SiO2/GaN (polar faces), O atom (bonded to 1 H at 0.97 Å, 1 Si at 1.69 Å and 1 Ga at 1.95 Å; bonded to the added H; 2.9 Å into the amorphous SiO2 from the interface at the N face (000-1) of GaN) at interstitial H (charge +1; 3.4 Å into the amorphous SiO2 from the interface at the N face (000-1) of GaN) in a stack by HSE06 ΔSCF (remark: atoms' shifts narrowly missed their lab check; one small model of the interface) → ΔBE(O 1s) vs. the interior mean of defect-free amorphous SiO2 2.27 eV
Ga2O3 in the amorphous state, O atom (neighbours Ga at 1.81 Å (which has 4 O), Ga at 1.85 Å (4 O), Ga at 2.01 Å (4 O); 2.46 Å from the defect) at an O vacancy with one H 2.1 Å away (charge -1; as H on metal; the missing O was bonded to 3 Ga; the metals nearest to the vacant site are Ga at 1.4 Å, Ga at 1.6 Å, Ga at 2.2 Å, Ga at 3.2 Å and Ga at 3.6 Å) by LAK on r2SCAN geometries (remark: such values missed their lab check; a learned potential made the glass; metals trap two of the electrons; the sign means little, as η is near 1) → ¹⁷O NMR quadrupolar coupling parameter C_Q -4.74 MHz, quadrupolar asymmetry parameter ηQ 0.93
first transition state in the aqueous oxidation of the Si-Ge bond of Si(OH)3-GeH3 (a cluster model of SiGe) by H2O2 with HF, 3 further explicit waters, etchant at 1 mol/L, its parts already together, multistep oxidation; at this point: Si-O forms and H transfer by B3LYP-D4/C-PCM → Si–Ge distance to the leaving group 2.401 Å, imaginary frequency magnitude 168 cm⁻¹, length of the forming Si–O bond 2.083 Å, attack angle relative to the bond to the leaving group 82 deg
Mo3Si (space group Pm-3n), Br bound to the Mo vacancy, Br adjacent to 6 Mo and 3 Si by r2SCAN+rVV10 on rescaled r2SCAN geometries (remark: not checked against measurements; the small cell strains the interstitial, raising its energy) → ZPE-uncorrected E_bind(Br_i–vacancy) with attraction taken as positive 7.45 eV, zero-point-corrected vacancy binding energy E_bind of interstitial Br (ZPE from r2SCAN, positive when binding is favorable) 7.47 eV